Computed values

When a Zn atom (bonded to 4 O; 3.31 Å from the defect) at interstitial H (charge -1; as a hydroxyl; nearest metals Zn at 2.3 Å, Ga at 2.4 Å, Zn at 2.9 Å, In at 2.9 Å and Ga at 3.0 Å) in amorphous In-Ga-Zn-O (In:Ga:Zn = 1:2:1) is calculated with HSE06 on r2SCAN geometries (remark: such values missed their lab check; a learned potential made the glass; metals trap two of the electrons, and in HSE06 such forms are almost never as stable as charge +1; includes a lasting rearrangement of the glass), the quadrupole coupling C_Q of ⁶⁷Zn is 30.4 MHz.